First-principles data

MPB, on r2SCAN with the gap of HSE06 gives stishovite (SiO2) (space group P4_2/mnm) a lower wavelength bound of a waveguide's anomalous-dispersion regime of 414 nm. MPB, on r2SCAN+rVV10 with the gap of HSE06 predicts that 4H-SiC has a lower wavelength bound of a waveguide's anomalous-dispersion regime of 491 nm. MPB, on r2SCAN+rVV10 with the gap of HSE06 predicts that TiCu2K2S4 (space group P4_2/mcm) (gap: HSE06) has a lower wavelength bound of a waveguide's anomalous-dispersion regime of 842 nm. MPB, on r2SCAN+rVV10 with the gap of HSE06 predicts that kyawthuite (BiSbO4) has a lower wavelength bound of a waveguide's anomalous-dispersion regime of 590 nm. MPB, on r2SCAN with the gap of G0W0@r2SCAN gives BaB4O7 (space group Pmn21) (gap: G0W0) a lower wavelength bound of a waveguide's anomalous-dispersion regime of 441 nm. r2SCAN+D4 with the gap of HSE06 predicts that AlSiSe (space group R-3m) (remark: the shortest wavelength that was tried) has a lower wavelength bound of a waveguide's anomalous-dispersion regime of 741 nm. MPB, on r2SCAN with the gap of HSE06 gives NbBO4 (space group I4_1/a) a lower wavelength bound of a waveguide's anomalous-dispersion regime of 614 nm. MPB, on r2SCAN with the gap of HSE06 gives MgTiB2O6 (space group R-3) a lower wavelength bound of a waveguide's anomalous-dispersion regime of 693 nm.